DFT results

compound; symmetry; system; theory; result
ordered InSe0.5S0.5; P-3m1, no. 164; nanosheet, N = 3 layers; LDA; me* 0.15 m₀
Sn2Au; Fm-3m, no. 225; (111) surface plane, 11.5 Å slab; PET-OMat-S (machine-learned potential); specific surface energy 0.30 J m-2
L10 HgPd; -; (110) surface plane, 8.5 Å slab; LDA; electronic DOS in a window of about ±0.2 eV centered on the Fermi energy 0.360 states/eV per atom
titanium monosilicide (TiSi); Cmmm, no. 65; (010) surface plane, 6.3 Å slab; AM05; electronic DOS in a window of about ±0.2 eV centered on the Fermi energy 0.752 states/eV per atom
Ga2AsBi; R3m, no. 160; (11-20) surface plane, 10.5 Å slab; revPBE; ionization potential (IP) 4.08 eV
Al5Cu3; Pmm2, no. 25; -; GGA-PBE; electronic DOS in a window of about ±0.4 eV centered on the Fermi energy 0.332 states/eV per atom
ordered In0.2Ga0.8P; Imm2, no. 44; (100) surface plane, 7.9 Å slab; GGA-PBEsol; ionization potential (IP) 5.39 eV
rutile GeO2; P42/mnm; (001) surface, 4.3 Å film; revTPSS; ionization potential (IP) 6.91 eV